Calculated properties

When Sr2SnB6S12 (R-3, no. 148) is calculated with HSE, the theoretical electronic band gap is 2.4 eV.
When Ba3AgCuO5 (C2/c, no. 15) is calculated with HSE, the theoretical electronic band gap is 1.5 eV.
When (NO2)AgF6 (R-3, no. 148) is calculated with r2SCAN+rVV10, the average volume per atom is 13 Å3/atom.
We ran r²SCAN on TaH (P3121) and found that its theoretical electronic band gap is 0.0 eV.
We ran r²SCAN on CaCo2O4 (P2/m) and found that its average volume per atom is 11 Å3/atom.
When NaVMoO6 (Cm) is calculated with r²SCAN, the formation energy from the elements is -2.3 eV per atom.
We ran r²SCAN on NaCu2S2 (R-3m, no. 166) and found that its formation energy from the elements is -0.6 eV per atom.
When GdY(PO4)2 (I-4m2, no. 119) is calculated with r2SCAN, Reuss's bound at 300 K, the r2SCAN-calculated K_Reuss at room temperature is 136 GPa.